Simulation summary

1. fluorinated monoclinic HfO2(-111), with 18.3 F per nm², surface F atom (bonded to Hf, and to Al of the adsorbate; 0.5 Å below the adsorbate-free surface's top heavy atom) beside intact adsorbed AlMe2(OiPr), coverage 0.76 per nm²: r2SCAN ΔSCF on r2SCAN+rVV10 geometries (remark: its lab check passed, but had no case like this; the surface is metastable, as it has a lower form; a bond of the surface opens) core-level F 1s binding energy (from the vacuum level of the adsorbate-free surface, calibrated to one measured line) 693.01 eV